DFT results

Calculations on Fe2Ga2Te5 (C2) with r2SCAN+rVV10 yield a density of 5.56 g/cm3, an energy relative to competing phases of 68 meV atom⁻¹ and a cohesive energy Ec of 3.35 eV/atom.

Calculations on Lu2CdO4 (Fd-3m) with DFT (r2SCAN) yield a density of 8.54 g/cm3 and a cohesive energy Ec of 6.08 eV/atom.

With DFT (PBEsol), we obtain for Fe4GaAl3 (Im-3m) a density of 6.74 g/cm3, an energy relative to competing phases of 13 meV atom⁻¹ and a DOS(EF) of 1.02 per eV per atom.

Calculations on Fe5Co6Si4 (P-4m2) with DFT (r2SCAN) yield a density of 7.31 g/cm3, an energy relative to competing phases of 53 meV atom⁻¹, a cohesive energy Ec of 5.03 eV/atom and a DOS(EF) of 0.21 per eV per atom.

Calculations on Ba3Sb2P4 (P2_1) with DFT (r2SCAN) yield a density of 4.64 g/cm3, an energy relative to competing phases of 54 meV atom⁻¹ and a cohesive energy Ec of 3.67 eV/atom.

With DFT (r2SCAN), we obtain for CoNi7 (Im-3m) a density of 9.16 g/cm3, an energy relative to competing phases of 102 meV atom⁻¹, a cohesive energy Ec of 4.57 eV/atom and a DOS(EF) of 0.99 per eV per atom.

With r2SCAN+U, we obtain for Fe3Cr2O6 (P-1) a density of 5.34 g/cm3 and an energy relative to competing phases of 99 meV atom⁻¹.

Calculations on antiperovskite Co3ZnC with DFT (r2SCAN) yield a density of 8.20 g/cm3, an energy relative to competing phases of 122 meV atom⁻¹, a cohesive energy Ec of 4.55 eV/atom and a DOS(EF) of 0.38 per eV per atom.